Simulation summary

Crystal, Space group, System, Functional, Remark, Result
LaScAl2O6, P-3m1, -, PBEsol, -, direction-averaged hole mass mh (harmonic mean) 1.681 m₀
ordered inverse spinel Mg2TiO4, -, -4.5% biaxial (001) strain at constant perpendicular cell length, LDA, -, direction-averaged hole mass mh (harmonic mean) 1.747 m₀; E_strain 53.35 meV atom⁻¹; average in-plane stress (σxx + σyy)/2 (tensile > 0) -19.79 GPa
ordered Hf0.5Zr0.5O2, P-4m2, under 4 GPa, r2SCAN, doubtful, direction-averaged hole mass mh (harmonic mean) 1.661 m₀
CdCu3SnSiO8, R3m, -3% biaxial (0001) strain at constant perpendicular cell length, PBEsol, doubtful: the gap is so narrow that the bands may be inverted, direction-averaged hole mass mh (harmonic mean) 1.732 m₀
ordered Sn0.75Si0.25C, P-43m, biaxially strained by -0.8% in the (001) plane, PBE+D3, -, direction-averaged hole mass mh (harmonic mean) 0.509 m₀; E_strain 1.540 meV atom⁻¹; average in-plane stress (σxx + σyy)/2 (tensile > 0) -2.118 GPa
Ba2MgF6, P-3m1, -, PBE, -, direction-averaged hole mass mh (harmonic mean) 6.872 m₀
ordered OsGe0.25Si0.75, R3, biaxially strained by -1.5% in the (11-20) plane, mBJ, doubtful, direction-averaged hole mass mh (harmonic mean) 1.125 m₀
LiCdPO4, I-4, -, PBE, doubtful, direction-averaged hole mass mh (harmonic mean) 3.925 m₀
Mg2SnSiO6, Cm, -, PBE, doubtful, direction-averaged hole mass mh (harmonic mean) 1.785 m₀
GeBi2Sb2Te7, P-3m1, -, r2SCAN, -, direction-averaged hole mass mh (harmonic mean) 0.073 m₀
Hf2Zr3O10, R-3m, -, mBJ, -, direction-averaged hole mass mh (harmonic mean) 0.778 m₀
ordered AlSe0.5S0.5, P-6m2, -, PBE+D3, -, direction-averaged hole mass mh (harmonic mean) 0.518 m₀; Hill-averaged shear modulus GH 19.94 GPa; VRH Young's modulus 50.33 GPa; single-crystal elastic constant C11 102.1 GPa; single-crystal elastic constant C12 26.70 GPa